Simulation summary

When a (111)-oriented surface of cubic NpH2 (Fm-3m, no. 225) (slab thickness = 11.8 Å) is calculated with PBEsol (remark: not the ground state), the electronic density of states near the Fermi level (within about 0.2 eV) is 1.562 states/eV per atom, the degree of spin polarisation around EF is 79.33 % and the maximum local spin moment is 3.037 Bohr magnetons.
When a (001)-oriented surface of orthorhombic Sc3Se (Cmcm, no. 63) (slab thickness = 4.2 Å) is calculated with vdW-DF3-opt2, the electronic density of states near the Fermi level (within about 0.2 eV) is 1.712 states/eV per atom.